Simulation summary

According to r2SCAN, the (11-20) surface plane of Be2Hf [P6/mmm, hexagonal] (3.8 Å film) has an average nearest-neighbor distance ⟨d_NN⟩ of 2.315 angstrom, a slab thickness d between the centres of the outermost atoms of 2.096 angstrom and a separation of the closest pair of atoms of 2.214 angstrom.
At the PBEsol level, the (010) surface plane of PtNi3Si4 [P2_1/m, monoclinic] (5.1 Å film) shows an electron work function of 4.72 eV.
According to rev-vdW-DF2, TaPtSe3Te [Cm, monoclinic] (remark: doubtful: it includes the strain energy of another functional's geometry) has a heat of formation of -0.44 eV per atom.
At the r2SCAN level, BaAl2O4 [P2_1/m, monoclinic] (remark: doubtful) shows a harmonic mean of the directional hole effective masses of 2.118 m0.
At the r²SCANh level, a neutral Cu interstitial defect (Cu_i) in Zn2Cr3AlSe8 [R-3m, rhombohedral] (28-atom cell) shows a calculated energy of the lowest unoccupied state relative to the highest occupied state of 0.000 eV, a net spin magnetisation per cell of 19 Bohr magnetons and a largest atomic spin magnetic moment of 3.359 Bohr magnetons.
At the r2SCAN level, the (110) surface plane of RbSnCl2I [P-1, triclinic] (18.4 Å film) shows an average nearest-neighbor distance ⟨d_NN⟩ of 2.754 angstrom, a slab thickness d between the centres of the outermost atoms of 17.55 angstrom and a separation of the closest pair of atoms of 2.467 angstrom.
At the GAM level, Sn3P4 [R-3m] (remark: doubtful: it includes the strain energy of another functional's geometry) shows a heat of formation of 0.18 eV per atom.
At the PET-OMAD-S (machine-learned potential) level, ScHfAg [Pnma, orthorhombic] shows a heat of formation of -0.15 eV per atom.
At the rVV10 level, a two-dimensional structure of PdZrMoSe6 [Cm, monoclinic] (1 layer) shows a cleavage energy E_cl of 0.48 J/m².
According to r2SCAN, LuY2Fe6Co3 [R-3m, rhombohedral] has a calculated band-gap energy of 0.00 eV.
According to HSE06, CdZn5S3Se3 [Cm, monoclinic] has a calculated largest energy gap near the Fermi level of 2.481 eV and a calculated energy of the lowest unoccupied state relative to the highest occupied state of 2.481 eV.
According to PBEsol, a slab model of the (11-20) surface of La2NiCuO6 (about 11 Å thick) has an electron work function of 5.74 eV.
At the PBEsol level, the (10-10) surface plane of ZrPo [P6_3/mmc, hexagonal] (9.8 Å film) shows an average DOS within approximately ±0.2 eV of the Fermi level of 0.773 states/eV per atom.
At the r²SCAN+rVV10+SOC level, substitutional Na on the Ca site (Na_Ca) in Ba3Sr3Ca [P6_3/m, hexagonal] (16.7% Na) shows an average DOS within approximately ±0.4 eV of the Fermi level of 1.448 states/eV per atom.
At the DSH level, neutral antisite As on the P sublattice (As_P) (next to 4 B) in AlB2P2As [P2_1, monoclinic] (48-atom cell) shows a calculated largest energy gap near the Fermi level of 0.891 eV and a calculated energy of the lowest unoccupied state relative to the highest occupied state of 0.891 eV.
According to HSE06, the (010) surface plane of AuNi3Sn3 [Cm, monoclinic] (8.0 Å film) has a calculated band-gap energy of 0.00 eV.
According to r2SCAN, PdAuBi4 [P2_1/c, monoclinic] has an a of 6.875 angstrom, a unit cell dimension b of 6.871 angstrom, a length of lattice vector c of 6.872 angstrom, a mass density of 11.66 g/cm^3, an average nearest-neighbor distance ⟨d_NN⟩ of 2.802 angstrom and a β angle of the conventional unit cell of 90.05 degrees.
According to HSE06, the (10-10) surface plane of Pd6AlSn2 [P-62m, hexagonal] (6.1 Å film) (remark: doubtful) has an electron work function of 4.68 eV.
At the HISS level, Al4CO4 [Cmc2_1, orthorhombic] shows a calculated largest energy gap near the Fermi level of 5.934 eV and a calculated energy of the lowest unoccupied state relative to the highest occupied state of 5.934 eV.
At the r2SCAN level, CaRuNiGa2 [I-4m2, tetragonal] shows an average DOS within approximately ±0.2 eV of the Fermi level of 0.291 states/eV per atom.
At the HSE06 level, La2PdAu3Ge4 [P4mm, tetragonal] shows an average DOS within approximately ±0.4 eV of the Fermi level of 0.320 states/eV per atom.
At the r²SCAN+SOC level, a neutral Pd vacancy (site 4 of 4) in Mg2TaPd9 [P4/mmm] (24-atom cell) shows an average DOS within approximately ±0.4 eV of the Fermi level of 0.606 states/eV per atom.
At the SevenNet-0 (machine-learned potential) level, Cu6Zn [R-3, rhombohedral] shows a bulk modulus B_0 of 134 GPa.
According to SOGGA, a neutral Zr-on-Hf antisite in HfZr4C5 [I4/mmm] (50-atom cell) has an average DOS within approximately ±0.4 eV of the Fermi level of 0.145 states/eV per atom.
At the r2SCAN level, the (110) surface plane of Ra2LaOsO6 [Fm-3m, cubic] (6.1 Å film) (remark: not the ground state) shows an electron affinity (EA) of 2.27 eV.
At the LDA level, a slab model of the (110) surface of V4WRu (about 8 Å thick) shows an average DOS within approximately ±0.2 eV of the Fermi level of 1.035 states/eV per atom.
At the LDA+U level, 2H-BaNiO3 shows an isotropic shear modulus μ (Hill approximation) of 34.01 GPa, an aggregate Young's modulus Y (VRH) of 92.49 GPa, an elastic constant C11 of 197.5 GPa, an elastic constant C12 of 73.49 GPa, an elastic constant C13 of 43.10 GPa and an elastic constant C33 of 280.1 GPa.
According to PBEsol+DMFT, WRu3Ge4 [R3, rhombohedral] has a maximum long-time d-shell magnetic moment in the paramagnetic phase of 0.109 Bohr magnetons and a max. instantaneous d moment of 1.481 Bohr magnetons.
According to PET-MAD-S 1.6 (machine-learned potential), Ti4In [Immm, orthorhombic] has an isotropic shear modulus μ (Hill approximation) of 44.52 GPa, an aggregate Young's modulus Y (VRH) of 115.1 GPa, a Poisson's ratio (Voigt–Reuss–Hill average) of 0.292, an aggregate compressional wave velocity V_P of 5.181 km/s, an isotropic aggregate V_S of 2.807 km/s and an elastic Debye temperature θ_D of 355.8 K.
At the LDA level, the (010) surface plane of Sc6Se5S [C2/m, monoclinic] (5.7 Å film) (remark: doubtful: it includes the strain energy of another functional's geometry) shows a surface energy per unit area of 1.05 J/m².
According to r2SCAN, substitutional H on the O site (H_O) (3-fold site) in sodalite-type Ca4Al6O13 (1 in 26) has an a of 8.802 angstrom, an average distance from the dopant site to its 2 nearest neighbors of 1.729 angstrom and a volume change per atom of 0.229 %.
According to HSE06, MnSe2O5 [C2/c, monoclinic] has a largest atomic spin magnetic moment of 4.458 Bohr magnetons.